First-principles data

vanadium aluminum carbide (space group #194), Y on the vanadium site by DFT-r2SCAN → local magnetic moment on Y 0 Bohr magnetons, V_rel 15.7 Å³, shortest yttrium-carbon distance 2.29 Å, shortest yttrium-aluminum distance 2.76 Å, shortest yttrium-vanadium distance 2.96 Å
SiF4(ads) → SiF3(ads) + F(ads) on Si-terminated PtSi(011), axes b < a < c, at an Si precoverage of 10.1 nm⁻², periodic surface cell of 1.58 square nanometres by harmonic transition-state theory on r2SCAN+rVV10//rev-vdW-DF2 (remark: the same calculation in rev-vdW-DF2 missed its lab check on clean surfaces' barriers) → log10 of the forward rate coefficient in s⁻¹ at 200 °C 2.6, log10 of the forward rate coefficient in s⁻¹ at 300 °C 4.2, log10 of the forward rate coefficient in s⁻¹ at 400 °C 5.3, log10 of the backward rate constant in site⁻¹ s⁻¹ at 300 °C and unit coverages -1.7, log10 of the reactive uptake coefficient per gas-surface collision at T = 300 °C -8.4
amorphous Ga-Zn mixed oxide with a molar Ga-to-Zn ratio of 1:1, O atom (bonded to 2 Ga and 2 Zn; 2.99 Å from the defect) at an O vacancy holding one H (charge -1; as H on metal; the missing O was bonded to 2 Ga and 1 Zn; nearest metals Ga at 1.9 Å, Zn at 2.1 Å, Ga at 2.6 Å, Zn at 3.0 Å and Zn at 3.1 Å) by DFT-r2SCAN (remark: such values missed their lab check; a learned potential made the glass; metals trap two of the electrons; the sign means little, as η is near 1) → nuclear quadrupole coupling constant C_Q of ¹⁷O 2.39 MHz, η_Q 0.96
pristine (-111) facet of m-ZrO2, surface Zr atom (bonded to 6 O, and to N of the adsorbate; 0.8 Å below the adsorbate-free surface's top heavy atom; one of 2 alike) beside intact adsorbed Ta(NMe2)5, 0.75 nm⁻² coverage by r2SCAN+rVV10 (remark: partly dissociated, with a bond stretched by over 18%) → length of the shortest zirconium–oxygen bond 2.11 Å, length of the longest zirconium–oxygen bond 2.22 Å, Zr–N bond length to the adsorbate 2.34 Å
beta-Ga2O3 (space group C2/m), Se on O's site, on the O site with 3 Ga neighbours at a mean 1.91 Å, net spin 1 μB at charge +1 and 0 μB at charge 0 by HISS (remark: one charge is never the lowest (negative U); such barriers missed their lab check, and real ones can be far lower) → classical electron capture barrier at charge +1 from the configuration coordinate diagram 1.15 eV, electron capture barrier from Marcus theory (initial charge state +1) 1.23 eV
CH4 adsorbate on Ni2Al3(10-11), Al-terminated by rev-vdW-DF2 (remark: this method missed its lab check) → adsorption energy, with more negative values meaning stronger binding -0.13 eV
rutile germanium dioxide, Mo on the Ge site, M_tot = 2 μ_B at q = 0, M_tot = 3 μ_B at q = -1 by DD-r2SCAN (remark: such values missed their lab check) → vertical optical ionization energy, electron to the conduction band, initial charge state -1 1.81 eV, vertical PL energy, valence band hole captured by the defect at q = -1 3.19 eV
clean (100) facet of TiN, ordered monolayer of the alcohol C8H18O (R-OH → RO* + ½ H2, R = octyl), 4.48 molecules/nm², 2 per cell by rev-vdW-DF2 (remark: this kind of calculation missed its lab check; such tilts were far too large) → mean chain tilt from the substrate normal 41 °
amorphous In-Ga-Zn-O (In:Ga:Zn = 1:4:1), O atom (neighbours Ga at 1.84 Å (which has 4 O), Ga at 1.88 Å (4 O), In at 2.15 Å (6 O)), quenched structure 8, no defects, broadening of 1 eV, energy axis shifted so the ZnO peak matches experiment by r2SCAN with half a core hole (remark: such values missed their lab check; a learned potential made the glass) → onset energy of the oxygen K-edge NEXAFS spectrum at the 0.25 Mb level 532.54 eV, centroid energy of the O K-edge absorption spectrum between 528 and 548 eV 539.02 eV, energy of the 1st of 2 peaks in the oxygen K-edge X-ray absorption spectrum 534.6 eV, O K-edge absorption peak energy (2nd of 2 peaks) 538.5 eV
shorted metal-ferroelectric-metal structure of Pca2_1 HfO2(001) with W(110) as top and bottom electrodes, 8 cation planes thick, bcc W strained to fit the film, abrupt single-domain model, polarization counted from cubic fluorite, with 1/2 O removed and 1/2 N added for each outermost cation at its top interface, polarized away from the top interface by RPBE on r2SCAN+rVV10 geometries (remark: not checked against measurements; includes any change in the interface's reconstruction) → energy change from the stoichiometric interface (relative to O2 and N2 at 0 K, uncorrected) 1.85 eV per O replaced
gaseous Nb(vinyl)Cl4, name: tetrachloro(vinyl)niobium by G0W0@ωB97X-D3(BJ)//ωB97X-D3(BJ) (remark: not checked against measurements) → BE of occupied level 1 (levels counted from the highest, degeneracies grouped) 10.4 eV, BE of occupied level 2 (levels counted from the highest, degeneracies grouped) 10.9 eV, BE of occupied level 3 (levels counted from the highest, degeneracies grouped) 11.3 eV, BE of occupied level 4 (levels counted from the highest, degeneracies grouped) 11.6 eV, BE of occupied level 5 (levels counted from the highest, degeneracies grouped) 11.9 eV, BE of occupied level 6 (levels counted from the highest, degeneracies grouped) 12.6 eV
bilayer of a-Al2O3 on top of a-In3GaZn2O8, In atom (bonded to 5 O at 2.20 to 2.46 Å and 1 Al at 2.89 Å; 1.8 Å from the defect's centre; 1.0 Å into the amorphous In3GaZn2O8 from the interface) at an O vacancy (charge 0; 0.6 Å into the amorphous In3GaZn2O8 from the interface) in a stack by r2SCAN ΔSCF on HSE06 geometries (remark: atoms' shifts narrowly missed their lab check; one small model of the interface) → In 3d chemical shift from the average binding energy in the bulk-like region of the amorphous In3GaZn2O8 in the absence of the defect -0.20 eV
amorphous In-Ga mixed oxide with a molar In-to-Ga ratio of 1:2, O atom (bonded to 1 In and 2 Ga; 3.69 Å from the defect) at an O vacancy (charge 0; the missing O was bonded to 3 Ga; nearest metals Ga at 1.6 Å, Ga at 1.7 Å, Ga at 2.3 Å, Ga at 2.9 Å and Ga at 3.1 Å) by DFT-r2SCAN (remark: such values missed their lab check; a learned potential made the glass; the sign means little, as η is near 1) → nuclear quadrupole coupling constant C_Q of ¹⁷O 4.64 MHz, η_Q 0.94
sublimation Ti2(C11H17)2F6(s) → Ti2(C11H17)2F6(g) (C11H17 has SMILES CCc1c(C)c(C)[c-](C)c1C), molecular crystal, sp. gr. P21/c, Z(primitive) = 8 by PBE0-D4//rev-vdW-DF2 (remark: the same calculation in rev-vdW-DF2 missed its lab check on differences between like compounds) → sublimation energy at 0 K without ZPE 129.2 kJ mol⁻¹, sublimation enthalpy at 298 K, estimated as the static lattice energy magnitude minus 2RT 124.3 kJ mol⁻¹, D4 dispersion contribution to the static sublimation energy 134.0 kJ mol⁻¹
CH3CH2I on the hfac-covered Ru(0001) surface (1.3 hfac nm⁻²), 1.59 nm² cell, hfac: hexafluoroacetylacetonate by r2SCAN+rVV10//rev-vdW-DF2 (remark: the same calculation in rev-vdW-DF2 missed its lab check on clean surfaces) → adsorption energy, with more negative values meaning stronger binding -1.91 eV
monoclinic HfO2 (space group P21/c), vacancy of Hf next to a vacancy of O, on the O site with 3 Hf neighbours at a mean 2.08 Å, net spin 2 μB at charge +2 and 1 μB at charge +1 by DFT-r2SCAN (remark: one charge would lose its carrier to a band; from an extrapolated curve; such values missed their lab check) → E(q = +2, R_eq of q = +1) − E(q = +2, R_eq of q = +2) 1.02 eV, Huang–Rhys factor in charge state +2, starting from the geometry of charge state +1 32
SiO2(101) (α-cristobalite, 4.9 single silanols/nm²), band of the bend of CH bonded to two C and Zr (the 6th highest in wavenumber of 6 such; 3 modes per cell) at the reacting site after the step O-SiMe3* + ZrCp(NMe2)3 → O-Zr(C5H5)(NMe2)2* + SiMe3(NMe2) (earlier: SiMe3(NMe2) binds at O-H and loses NMe2 as HNMe2), slab model with a cell area of 1.6 nm² by rev-vdW-DF2 (remark: not checked against measurements; the product may have lower forms) → IR intensity per cell from the dynamic dipole normal to the surface 38 km/mol
Al4Sb3As (space group #215), W interstitial, alloy with an ordered atomic arrangement by r2SCAN+rVV10 with HSE06 band edges (remark: a lower state may be missing) → maximum stable charge state 2 e, minimum stable charge state 0.00 e
zinc-blende ZnS(110), with one H2S for each top Zn, a third of them split into SH and H, band of the less bonded S-H stretch of hydrogen-bonded SH2 bonded to Zn (one mode per cell), 1.2 nm² cell by rev-vdW-DF2 (remark: not checked against measurements) → IR intensity per cell from the dynamic dipole normal to the surface 1.4 km/mol
reaction AlH(iPr-amd)* → AlH* + iPr-amd* on Co(0001), iPr-amd: N,N'-diisopropylacetamidinate by optB88-vdW//rev-vdW-DF2 (remark: the same calculation in rev-vdW-DF2 missed its lab check) → activation barrier relative to the adsorbed reactant 0.57 eV
amorphous In2O3, O atom (neighbours In at 2.06 Å (which has 5 O), In at 2.08 Å (5 O), In at 2.08 Å (5 O); 2.52 Å from the defect) at an O vacancy (charge +2; the missing O was bonded to 4 In; nearest metals In at 2.4 Å, In at 2.4 Å, In at 2.4 Å, In at 2.5 Å and In at 3.1 Å) by LAK with a full core hole on r2SCAN geometries (remark: such values missed their lab check; a learned potential made the glass) → O K-edge absorption onset shift relative to the same atom without the defect -0.26 eV, change in oxygen K-edge X-ray absorption centroid energy from that of the same atom without the defect 0.30 eV
Al(CH3CH(CH2)CH3)(hfac) adsorbed on Al/Cu-terminated θ-CuAl2(101), hfac: hexafluoroacetylacetonate by RPBE//rev-vdW-DF2 (remark: the same calculation in rev-vdW-DF2 missed its lab check) → ΔE_f (vs. Al(s), CH4(g), H2O(g), HF(g), H2(g)) 12.87 eV
cubic Y2O3 (space group Ia-3), Al on Y's site next to a vacancy of O, charge -1, spin 1/2, on the Y site with 6 O at a mean 2.28 Å, about C1 symmetry, nucleus: Y with 5 O at 2.18 to 2.34 Å, 4.12 Å from the atom with the most spin by PBEsol on HSE06 geometries (remark: hardly checked against measurements for such a metal; the orbital term is left out, and may be large; the isotropic part lacks core polarization) → isotropic hyperfine constant a of yttrium-89 -70.9 MHz, axial component b of the ⁸⁹Y hyperfine tensor (where A∥ = a + 2b) -4.94 MHz
HCOOH(a) → HCO(a) + OH(a) on chlorine-precovered iridium (111) at 7.8 Cl nm⁻², periodic surface cell of 1.03 square nanometres by r2SCAN+rVV10//rev-vdW-DF2 (remark: the same calculation in rev-vdW-DF2 missed its lab check on clean surfaces' barriers; the layer rearranges into a higher form than its reference, and a lower one may exist; the search may have missed a lower arrangement of the layer; it binds differently on the clean surface) → ΔE_TS relative to the clean surface (gas-phase reference for both) 1.28 eV